Simulation summary

tetragonal Cu2Ga3Hf2 (No. 139) was studied in DFT (r2SCAN), where its shear elastic modulus equals 35 GPa and its elastic modulus equals 95 GPa.
Within DFT (r2SCAN), trigonal BrCl2K3 (No. 164) is found to have a shear elastic modulus of 10 GPa and an elastic modulus of 25 GPa.
AgCd15O8Te8 (C2) was studied in DFT (r2SCAN), where its shear elastic modulus equals 13 GPa and its elastic modulus equals 38 GPa.
BaLa2Sc2O7 (I4/mmm) was studied in DFT (r2SCAN), where its shear elastic modulus equals 78 GPa and its elastic modulus equals 200 GPa.